Relaxed structures from a DFT study of N on Si's site near the interface of SiO2 on Si(001)

They can include metastable forms and reference structures, such as a clean host or a free molecule. Learned potentials proposed many of the starting structures, and made any amorphous part.

A periodic cell (H6NO86Si165, charge -1), relaxed in r2SCAN:
258
Lattice="12.1738 0 0 0 12.1738 0 -0.3008 0.1299 29.8115" pbc="T T T"
O 0.951 8.312 0.012
O 5.939 6.063 0.101
O 3.784 1.384 0.225
Si 9.279 11.226 0.15
Si 2.445 8.937 0.427
O 10.374 10.093 0.489
Si 2.234 0.916 0.562
Si 11.707 7.662 0.645
Si 5.261 1.912 0.725
Si 4.458 5.541 0.656
Si 7.424 6.602 0.692
Si 7.046 10.528 0.684
Si 11.871 3.896 0.756
Si 9.519 3.272 0.914
O 9.734 0.28 1.082
Si 2.297 10.971 1.7
Si 3.489 7.317 1.855
Si 10.87 9.409 1.921
Si 6.075 0.073 1.967
Si 1.079 2.42 1.972
Si 12.074 5.857 2.006
Si 7.156 8.545 1.988
Si 4.784 3.726 2.094
Si 8.365 4.954 2.054
Si 9.581 1.402 2.27
Si 0.473 10.386 3.155
Si 4.137 11.562 3.187
Si 2.885 3.125 3.349
Si 1.743 6.612 3.297
Si 5.279 7.952 3.314
Si 9.013 9.079 3.349
Si 6.598 4.273 3.449
Si 10.203 5.546 3.388
Si 7.721 0.715 3.518
Si 11.53 1.761 3.457
Si 3.487 1.209 4.619
Si 1.102 8.539 4.555
Si 4.723 9.791 4.649
Si 10.825 3.668 4.69
Si 5.923 6.106 4.749
Si 8.409 10.956 4.685
Si 12.082 12.074 4.702
Si 2.315 4.886 4.776
Si 9.628 7.328 4.779
Si 7.083 2.508 4.896
Si 1.679 0.621 6.014
Si 11.515 7.938 6.039
Si 2.904 9.166 5.994
Si 6.567 10.367 6.026
Si 9.021 3.064 6.089
Si 0.47 4.213 6.061
Si 7.777 6.723 6.087
Si 10.236 11.541 6.051
Si 5.188 1.885 6.175
Si 4.119 5.427 6.19
Si 9.648 1.219 7.397
Si 1.2 2.44 7.387
Si 8.43 4.9 7.433
Si -0.049 6.081 7.382
Si 3.56 7.363 7.386
Si 7.199 8.566 7.421
Si 10.885 9.743 7.42
Si 2.34 11.005 7.37
Si 5.963 12.201 7.388
Si 4.596 3.627 7.746
Si 7.805 0.654 8.732
Si 11.521 1.834 8.655
Si 1.824 6.566 8.745
Si 4.111 11.757 8.744
Si 6.604 4.302 8.794
Si 10.296 5.502 8.753
Si 5.372 8.002 8.779
Si 9.051 9.147 8.775
Si 0.557 10.348 8.755
N 3.554 3.294 9.203
Si 3.61 1.636 9.968
Si 2.649 4.65 9.999
Si -0.044 0.061 10.074
Si 7.282 2.491 10.129
Si 10.963 3.651 10.068
Si 9.677 7.304 10.126
Si 1.183 8.462 10.066
Si 4.768 9.887 10.095
Si 8.453 11.018 10.091
Si 6.027 6.152 10.151
Si 0.711 4.218 11.347
Si 1.813 0.787 11.351
Si 5.431 1.893 11.441
Si 11.529 7.92 11.436
Si 2.975 9.161 11.418
Si 6.625 10.427 11.448
Si 10.299 11.639 11.431
Si 9.133 3.11 11.454
Si 4.227 5.512 11.524
Si 7.864 6.705 11.51
Si 0.07 6.065 12.715
Si 10.879 9.778 12.736
Si 2.385 11.05 12.666
Si 6.023 0.082 12.813
Si 9.721 1.303 12.813
Si 3.575 7.374 12.834
Si 7.226 8.578 12.774
Si 1.222 2.494 12.874
Si 4.876 3.671 12.866
Si 8.501 4.872 12.901
Si 0.559 10.382 14.021
Si 10.443 5.506 14.125
Si 9.038 9.217 14.1
Si 4.166 11.579 14.101
Si 7.862 0.769 14.151
Si 11.537 1.916 14.198
Si 1.781 6.708 14.215
Si 5.418 7.994 14.153
Si 3.093 3.029 14.269
Si 6.644 4.247 14.291
Si 9.785 7.398 15.386
Si 8.405 11.083 15.423
Si -0.057 12.168 15.397
Si 6.029 6.188 15.489
Si 1.1 8.583 15.496
Si 4.808 9.806 15.521
Si 3.621 1.119 15.618
Si 10.967 3.727 15.618
Si 2.54 4.906 15.586
Si 7.199 2.408 15.756
Si 8.006 6.612 16.632
Si 10.321 11.453 16.696
Si 1.807 0.111 16.797
Si 11.299 8.48 16.841
Si 2.872 9.366 16.79
Si 6.474 10.943 16.762
Si 8.941 3.577 16.884
Si 0.722 4.327 16.917
Si 5.57 1.062 16.994
Si 4.346 5.578 17
O 8.348 5.091 17.141
O 10.767 9.967 17.227
O 2.357 10.828 17.314
O 0.438 5.776 17.608
H 4.833 4.356 17.711
H 10.09 0.16 17.874
O 7.916 7.663 17.884
O 3.113 8.434 18.137
O 1.284 0.757 18.203
O 1.069 3.348 18.185
O 6.904 10.173 18.167
O 9.292 3.133 18.428
O 11.403 7.864 18.356
Si 4.179 7.303 18.632
Si 11.75 6.372 18.832
Si 7.067 8.687 18.793
O 5.585 8.059 18.943
Si 1.599 2.089 19.044
O 10.404 5.51 19.019
Si 4.628 1.347 19.197
O 3.21 2.181 19.249
Si 9.704 4.179 19.603
O 4.359 12.021 19.808
O 3.74 6.734 20.117
O 5.628 2.143 20.201
O 0.458 6.377 20.169
O 7.854 8.824 20.198
O 0.794 1.983 20.45
O 8.42 4.648 20.44
O 10.786 3.444 20.518
H 2.151 11.017 20.567
O 6.082 5.721 20.796
Si 3.479 11.394 21.043
O 10.593 0.889 21.146
O 8.001 1.462 21.081
H 2.419 7.993 21.118
O 8.743 11.142 21.144
Si 11.548 2.208 21.192
Si 4.713 6.36 21.379
Si 6.556 2.031 21.519
Si 7.283 4.928 21.528
Si 8.13 9.696 21.532
Si 9.117 0.445 21.66
Si 0.554 6.951 21.67
O 4.209 10.096 21.678
O 1.751 8.026 21.812
O 6.744 3.519 22.126
O 11.335 7.666 22.058
O 3.353 0.351 22.2
O 5.073 7.699 22.2
O 4.002 5.242 22.305
O 6.725 9.827 22.309
O 9.186 9.009 22.525
O 5.864 1.081 22.647
O 0.76 5.668 22.636
Si 5.24 9.259 22.588
O 11.785 2.643 22.735
O 7.782 5.842 22.771
Si 4.333 1.137 23.211
O 3.895 2.687 23.165
O 9.955 4.548 23.215
Si 10.393 8.227 23.23
O 9.022 0.54 23.277
Si 3.871 4.237 23.569
Si 10.999 3.498 23.865
Si 8.952 5.637 23.873
O 9.756 7.016 24.108
Si 1.066 5.307 24.173
O 11.271 9.15 24.237
O 4.984 9.429 24.187
O 2.449 4.505 24.274
O 11.285 0.217 24.47
Si 9.839 0.922 24.611
O 4.23 0.453 24.683
O -0.096 4.323 24.743
O 5.034 4.52 24.667
O 10.104 2.507 24.772
O 1.131 6.67 25.021
O 1.685 11.98 24.969
O 4.774 7.055 25.128
O 8.374 5.105 25.276
Si 5.418 8.503 25.452
O 7.045 8.484 25.609
Si 0.209 12.144 25.618
Si 11.16 9.37 25.849
Si 3.075 12.269 25.767
O 9.056 0.428 25.912
Si 4.922 5.62 25.854
O 9.568 9.415 26.111
O -0.259 10.74 26.316
Si 1.106 7.37 26.478
O 2.244 8.521 26.502
O 0.301 1.307 26.569
O 11.848 8.122 26.638
Si 8.049 9.256 26.634
O 2.894 1.387 26.735
O 6.258 5.755 26.738
O 3.3 10.998 26.735
Si 7.723 5.075 26.752
O 3.656 5.236 26.76
O 7.43 10.745 26.816
O 4.801 8.97 26.879
O 7.415 3.559 27.2
Si 8.242 12.093 27.197
Si 3.306 9.471 27.268
Si 1.542 1.917 27.47
O 1.731 3.539 27.614
O 1.368 6.196 27.58
O 7.225 1.043 27.731
Si 2.459 4.995 27.815
O 8.702 5.876 27.766
O 8.139 8.465 28.036
Si 7.247 2.51 28.414
O 9.255 11.736 28.402
Si 8.71 7.145 28.813
O 1.251 1.199 28.892
O 2.998 9.364 28.853
H -0.211 4.263 29.154
O 5.859 2.594 29.258
O 3.137 5.149 29.276
O 10.248 7.408 29.32
H 5.943 10.445 29.259
O 8.53 2.78 29.352

A periodic cell (H6NO86Si165, charge -1), relaxed in r2SCAN:
258
Lattice="12.1738 0 0 0 12.1738 0 -0.3008 0.1299 29.8115" pbc="T T T"
O 0.99 8.275 0.014
O 6.018 6.018 0.143
Si 9.373 11.215 0.143
O 3.822 1.356 0.227
Si 2.48 8.912 0.42
O 10.443 10.061 0.496
Si 2.272 0.89 0.561
Si 5.302 1.885 0.718
Si 4.515 5.515 0.66
Si 7.5 6.576 0.725
Si 11.746 7.638 0.653
Si 7.134 10.507 0.671
Si 11.919 3.87 0.758
Si 9.571 3.254 0.931
O 9.885 0.274 1.043
Si 2.337 10.94 1.69
Si 3.542 7.301 1.844
Si 6.132 0.038 1.937
Si 10.931 9.394 1.941
Si 1.128 2.397 1.976
Si 12.117 5.828 2.009
Si 7.218 8.531 1.997
Si 4.837 3.696 2.094
Si 8.453 4.929 2.109
Si 9.67 1.365 2.253
Si 4.194 11.502 3.145
Si 0.535 10.377 3.182
Si 2.936 3.094 3.343
Si 1.783 6.6 3.274
Si 5.329 7.925 3.31
Si 9.073 9.047 3.363
Si 7.811 0.651 3.461
Si 11.595 1.754 3.488
Si 6.653 4.244 3.451
Si 10.309 5.495 3.469
Si 3.577 1.155 4.558
Si 1.133 8.504 4.557
Si 4.763 9.757 4.649
Si 2.374 4.881 4.744
Si 8.472 10.927 4.688
Si -0.024 12.074 4.738
Si 7.221 2.446 4.824
Si 10.964 3.626 4.813
Si 5.953 6.074 4.753
Si 9.666 7.297 4.803
Si 1.82 0.557 6.017
Si 5.336 1.787 6.037
Si 2.941 9.089 5.984
Si 6.622 10.322 6.015
Si 9.08 3.049 6.115
Si 7.796 6.687 6.091
Si 11.54 7.928 6.054
Si 10.29 11.539 6.067
Si 0.652 4.23 6.192
Si 4.136 5.38 6.184
Si 9.782 1.242 7.422
Si -0.059 6.102 7.443
Si 3.529 7.296 7.415
Si 7.206 8.523 7.425
Si 10.899 9.736 7.435
Si 2.387 10.912 7.368
Si 6.041 12.158 7.367
Si 1.511 2.378 7.498
Si 4.496 3.401 7.536
Si 8.335 4.845 7.453
N 3.137 2.455 8.305
Si 7.88 0.652 8.728
Si 4.198 11.566 8.718
Si 11.66 1.911 8.753
Si 6.429 4.204 8.777
Si 10.226 5.497 8.757
Si 1.738 6.719 8.838
Si 5.371 7.916 8.768
Si 9.046 9.138 8.778
Si 0.544 10.416 8.764
Si 3.506 1.407 9.746
Si -0.075 0.077 10.117
Si 7.244 2.466 10.112
Si 10.946 3.715 10.118
Si 2.432 4.867 10.065
Si 9.633 7.302 10.14
Si 1.115 8.581 10.101
Si 4.781 9.766 10.103
Si 8.438 11.004 10.096
Si 5.943 6.079 10.153
Si 1.791 0.789 11.348
Si 5.289 1.93 11.302
Si 9.079 3.132 11.447
Si 0.623 4.371 11.445
Si 2.943 9.18 11.441
Si 6.593 10.426 11.443
Si 10.253 11.653 11.449
Si 4.097 5.568 11.527
Si 7.792 6.693 11.494
Si 11.472 7.951 11.46
Si 5.919 0.125 12.731
Si 2.355 11.07 12.682
Si 9.668 1.33 12.808
Si 1.184 2.546 12.838
Si 4.784 3.695 12.8
Si -0.04 6.135 12.815
Si 7.174 8.578 12.774
Si 10.825 9.798 12.758
Si 8.445 4.892 12.909
Si 3.529 7.409 12.876
Si 0.518 10.399 14.026
Si 7.771 0.802 14.095
Si 8.977 9.232 14.104
Si 4.129 11.604 14.106
Si 11.503 1.942 14.176
Si 6.559 4.255 14.248
Si 10.347 5.553 14.186
Si 5.369 8.032 14.177
Si 3.043 3.054 14.256
Si 1.725 6.751 14.253
Si 9.703 7.442 15.433
Si 8.331 11.12 15.383
Si -0.101 12.194 15.385
Si 5.972 6.196 15.474
Si 1.045 8.623 15.53
Si 4.769 9.84 15.543
Si 3.581 1.149 15.612
Si 10.927 3.742 15.621
Si 2.499 4.932 15.589
Si 7.139 2.433 15.726
Si 7.932 6.619 16.647
Si 10.255 11.491 16.665
Si 1.764 0.148 16.789
Si 2.822 9.408 16.811
Si 6.436 10.973 16.769
Si 8.893 3.584 16.87
Si 0.682 4.359 16.92
Si 11.234 8.524 16.863
Si 5.531 1.087 16.988
Si 4.302 5.612 17.007
O 8.297 5.095 17.13
O 10.68 10.009 17.233
O 2.317 10.875 17.332
O 0.384 5.819 17.588
H 4.789 4.397 17.73
H 10.009 0.214 17.827
O 7.821 7.632 17.927
O 1.235 0.817 18.182
O 1.049 3.409 18.207
O 3.057 8.468 18.156
O 6.9 10.191 18.159
O 9.241 3.143 18.418
O 11.349 7.9 18.376
Si 4.135 7.344 18.643
Si 11.704 6.398 18.825
Si 7.02 8.711 18.809
Si 1.575 2.131 19.039
O 10.364 5.524 19.003
O 5.519 8.133 18.978
Si 4.603 1.365 19.192
O 3.186 2.201 19.248
Si 9.67 4.189 19.588
O 4.337 12.039 19.809
O 3.709 6.751 20.126
O 5.613 2.154 20.193
O 0.418 6.38 20.16
O 7.825 8.847 20.205
O 0.778 2.008 20.448
O 8.396 4.659 20.441
O 10.758 3.454 20.498
H 2.141 11.014 20.574
O 6.064 5.746 20.792
Si 3.466 11.406 21.046
O 10.58 0.902 21.134
O 7.993 1.487 21.087
H 2.399 7.993 21.099
O 8.722 11.163 21.142
Si 11.528 2.227 21.178
Si 4.695 6.38 21.379
Si 6.54 2.046 21.511
Si 7.259 4.944 21.525
Si 8.118 9.715 21.536
Si 9.107 0.463 21.657
Si 0.535 6.958 21.658
O 4.207 10.12 21.696
O 1.723 8.044 21.784
O 6.714 3.536 22.12
O 11.317 7.664 22.06
O 3.335 0.365 22.202
O 5.056 7.716 22.204
O 3.995 5.256 22.308
O 6.721 9.84 22.329
O 9.186 9.036 22.523
O 5.854 1.087 22.635
O 0.766 5.682 22.63
Si 5.235 9.273 22.598
O 11.764 2.661 22.721
O 7.763 5.85 22.774
Si 4.327 1.144 23.204
O 3.891 2.694 23.161
O 9.946 4.564 23.21
Si 10.382 8.238 23.23
O 9.03 0.551 23.276
Si 3.871 4.244 23.565
Si 10.989 3.513 23.858
Si 8.939 5.649 23.868
O 9.733 7.033 24.107
Si 1.069 5.312 24.166
O 11.275 9.147 24.238
O 4.991 9.431 24.202
O 2.449 4.507 24.273
O 11.301 0.234 24.47
Si 9.851 0.931 24.607
O 4.239 0.455 24.677
O -0.1 4.334 24.732
O 5.042 4.518 24.659
O 10.103 2.519 24.772
O 1.141 6.668 25.025
O 1.697 11.982 24.971
O 4.807 7.049 25.133
O 8.377 5.107 25.274
Si 5.441 8.501 25.457
O 7.067 8.48 25.618
Si 0.222 12.15 25.618
Si 3.09 12.267 25.763
O 9.075 0.423 25.909
Si 4.943 5.611 25.851
Si 11.18 9.366 25.851
O 9.59 9.404 26.127
O -0.246 10.743 26.311
Si 1.129 7.365 26.482
O 2.271 8.512 26.5
O 0.321 1.308 26.578
O 11.875 8.125 26.645
Si 8.073 9.243 26.647
O 2.915 1.382 26.738
O 3.67 5.232 26.75
O 3.32 10.992 26.727
Si 7.743 5.061 26.756
O 6.272 5.727 26.752
O 7.462 10.734 26.835
O 4.826 8.965 26.886
O 7.457 3.539 27.201
Si 8.289 12.076 27.204
Si 3.33 9.467 27.263
Si 1.566 1.912 27.475
O 1.76 3.534 27.628
O 1.396 6.193 27.589
O 7.283 1.023 27.766
Si 2.49 4.991 27.818
O 8.726 5.861 27.768
O 8.165 8.444 28.048
Si 7.287 2.5 28.423
O 9.326 11.706 28.387
Si 8.746 7.126 28.819
O 3.023 9.359 28.848
O 1.282 1.188 28.896
H -0.162 4.241 29.158
H 6.054 10.41 29.236
O 5.889 2.582 29.251
O 3.196 5.142 29.269
O 10.283 7.394 29.329
O 8.557 2.787 29.373

A periodic cell (H6NO86Si165, net moment 1 μB), relaxed in r2SCAN:
258
Lattice="12.1738 0 0 0 12.1738 0 -0.3008 0.1299 29.8115" pbc="T T T"
O 0.959 8.319 0.018
O 5.951 6.063 0.107
Si 9.293 11.23 0.143
O 3.793 1.384 0.229
Si 2.455 8.943 0.418
O 10.385 10.093 0.489
Si 2.243 0.919 0.552
Si 4.465 5.543 0.648
Si 11.716 7.669 0.642
Si 5.272 1.914 0.717
Si 11.878 3.903 0.749
Si 7.437 6.605 0.687
Si 7.06 10.528 0.674
Si 9.527 3.272 0.909
O 9.748 0.273 1.091
Si 2.307 10.977 1.695
Si 3.501 7.325 1.845
Si 10.879 9.418 1.923
Si 6.089 0.074 1.956
Si 1.086 2.425 1.961
Si 12.083 5.862 2.003
Si 7.166 8.549 1.984
Si 4.795 3.729 2.087
Si 8.375 4.953 2.053
Si 9.589 1.403 2.266
Si 0.488 10.395 3.157
Si 4.153 11.559 3.174
Si 2.892 3.13 3.334
Si 1.752 6.627 3.285
Si 5.288 7.957 3.307
Si 9.02 9.084 3.347
Si 11.542 1.769 3.45
Si 6.605 4.276 3.444
Si 10.213 5.555 3.387
Si 7.729 0.714 3.513
Si 3.518 1.218 4.595
Si 1.109 8.545 4.556
Si 4.734 9.794 4.645
Si 10.823 3.667 4.683
Si 5.934 6.111 4.741
Si 8.415 10.958 4.683
Si 12.081 12.085 4.704
Si 2.344 4.9 4.754
Si 9.631 7.333 4.778
Si 7.096 2.51 4.886
Si 1.734 0.574 5.991
Si 0.474 4.291 6.028
Si 11.515 7.952 6.035
Si 2.916 9.161 5.989
Si 6.577 10.364 6.025
Si 9.024 3.07 6.091
Si 7.78 6.727 6.085
Si 10.24 11.541 6.054
Si 5.206 1.876 6.165
Si 4.131 5.436 6.184
Si 1.001 2.388 7.258
Si 9.639 1.218 7.39
Si 8.413 4.9 7.431
Si -0.065 6.109 7.4
Si 3.562 7.362 7.389
Si 7.2 8.565 7.424
Si 10.882 9.745 7.424
Si 2.353 10.981 7.388
Si 5.972 12.196 7.385
Si 4.582 3.616 7.73
Si 7.806 0.65 8.741
Si 11.47 1.822 8.729
Si 1.819 6.575 8.745
Si 4.125 11.743 8.747
Si 6.589 4.295 8.797
Si 10.276 5.505 8.756
Si 5.373 7.999 8.78
Si 9.048 9.146 8.78
Si 0.554 10.34 8.76
N 3.409 3.237 9.09
Si 3.593 1.623 9.96
Si 2.618 4.635 9.982
Si 7.277 2.488 10.132
Si 10.944 3.674 10.095
Si 9.668 7.305 10.135
Si 1.179 8.461 10.078
Si 4.769 9.878 10.104
Si 8.452 11.013 10.098
Si -0.042 12.21 10.1
Si 6.018 6.148 10.152
Si 1.808 0.78 11.37
Si 5.419 1.895 11.438
Si 0.7 4.217 11.365
Si 11.522 7.916 11.444
Si 2.972 9.156 11.425
Si 10.289 11.632 11.448
Si 9.117 3.109 11.471
Si 4.213 5.493 11.511
Si 7.855 6.699 11.516
Si 6.623 10.422 11.455
Si 0.062 6.067 12.729
Si 10.872 9.77 12.748
Si 2.381 11.04 12.678
Si 6.009 0.079 12.81
Si 9.714 1.3 12.823
Si 3.563 7.359 12.829
Si 7.218 8.572 12.78
Si 1.214 2.491 12.887
Si 4.865 3.667 12.87
Si 8.49 4.872 12.913
Si 0.551 10.378 14.031
Si 7.849 0.767 14.15
Si 10.434 5.5 14.135
Si 9.029 9.21 14.107
Si 4.16 11.575 14.108
Si 11.528 1.913 14.21
Si 1.775 6.704 14.224
Si 5.406 7.984 14.15
Si 3.086 3.026 14.277
Si 6.633 4.243 14.298
Si 9.778 7.393 15.393
Si 8.395 11.08 15.42
Si -0.064 12.165 15.405
Si 6.019 6.184 15.493
Si 1.093 8.579 15.504
Si 4.8 9.798 15.521
Si 3.616 1.114 15.623
Si 10.961 3.725 15.629
Si 2.537 4.903 15.593
Si 7.189 2.402 15.76
Si 7.997 6.607 16.637
Si 10.309 11.451 16.699
Si 1.802 0.109 16.804
Si 11.291 8.476 16.848
Si 2.867 9.362 16.797
Si 6.466 10.937 16.763
Si 8.931 3.571 16.891
Si 0.717 4.328 16.925
Si 5.563 1.056 16.999
Si 4.341 5.575 17.009
O 8.333 5.083 17.134
O 10.754 9.963 17.223
O 2.353 10.825 17.313
O 0.437 5.782 17.604
H 4.83 4.349 17.709
H 10.074 0.158 17.874
O 7.913 7.66 17.885
O 3.109 8.428 18.138
O 1.281 0.761 18.205
O 1.066 3.349 18.187
O 6.903 10.168 18.162
O 9.281 3.127 18.431
O 11.396 7.862 18.36
Si 4.176 7.302 18.642
Si 11.746 6.367 18.834
Si 7.066 8.685 18.798
O 5.582 8.059 18.939
Si 1.599 2.092 19.049
O 10.401 5.499 19
Si 4.624 1.346 19.206
O 3.21 2.186 19.244
Si 9.702 4.175 19.605
O 4.349 12.019 19.806
O 3.739 6.734 20.124
O 5.631 2.14 20.199
O 0.449 6.365 20.171
O 7.855 8.826 20.198
O 8.422 4.653 20.44
O 0.797 1.984 20.453
O 10.789 3.443 20.514
H 2.148 11.011 20.578
O 6.083 5.724 20.795
Si 3.476 11.392 21.049
O 10.595 0.89 21.145
O 8.005 1.468 21.079
H 2.421 7.985 21.105
O 8.741 11.146 21.139
Si 11.55 2.209 21.195
Si 4.716 6.361 21.386
Si 6.56 2.033 21.519
Si 7.284 4.931 21.528
Si 8.133 9.7 21.533
Si 9.119 0.447 21.658
Si 0.556 6.951 21.669
O 4.214 10.097 21.68
O 1.748 8.033 21.793
O 6.744 3.522 22.123
O 11.338 7.664 22.06
O 3.356 0.354 22.202
O 5.076 7.701 22.204
O 4.006 5.244 22.311
O 6.729 9.827 22.312
O 9.194 9.017 22.522
O 5.868 1.081 22.645
O 0.773 5.672 22.636
Si 5.245 9.261 22.591
O 11.787 2.647 22.735
O 7.783 5.845 22.771
Si 4.339 1.139 23.211
O 3.9 2.688 23.167
O 9.961 4.555 23.212
Si 10.397 8.231 23.229
O 9.024 0.542 23.275
Si 3.876 4.237 23.574
Si 11.002 3.503 23.865
Si 8.956 5.644 23.87
O 9.756 7.024 24.109
Si 1.073 5.308 24.174
O 11.277 9.152 24.237
O 4.99 9.432 24.191
O 2.455 4.506 24.282
O 11.287 0.221 24.47
Si 9.842 0.927 24.606
O 4.237 0.455 24.684
O -0.092 4.327 24.743
O 5.04 4.519 24.672
O 10.105 2.513 24.77
O 1.137 6.672 25.024
O 1.69 11.986 24.969
O 4.783 7.056 25.134
O 8.381 5.11 25.275
Si 5.425 8.505 25.453
O 7.052 8.485 25.614
Si 0.214 12.148 25.614
Si 11.168 9.374 25.848
Si 3.08 12.274 25.764
O 9.059 0.435 25.911
Si 4.931 5.621 25.856
O 9.576 9.42 26.116
O -0.252 10.744 26.316
Si 1.111 7.374 26.477
O 2.25 8.524 26.506
O 0.304 1.311 26.569
O 11.854 8.127 26.642
Si 8.058 9.259 26.633
O 2.9 1.393 26.736
Si 7.732 5.077 26.748
O 6.266 5.753 26.745
O 3.304 11.005 26.737
O 3.666 5.239 26.767
O 7.438 10.746 26.824
O 4.809 8.975 26.881
O 7.431 3.559 27.199
Si 8.251 12.096 27.193
Si 3.314 9.478 27.262
Si 1.546 1.922 27.462
O 1.734 3.544 27.619
O 1.374 6.202 27.586
O 7.231 1.041 27.738
Si 2.464 5 27.811
O 8.712 5.875 27.768
O 8.149 8.469 28.039
Si 7.256 2.511 28.408
O 9.268 11.746 28.401
Si 8.719 7.148 28.805
O 1.256 1.206 28.89
O 3.007 9.373 28.852
H -0.2 4.27 29.149
O 5.87 2.602 29.258
O 3.141 5.15 29.279
O 10.253 7.411 29.329
H 5.951 10.443 29.254
O 8.536 2.777 29.356
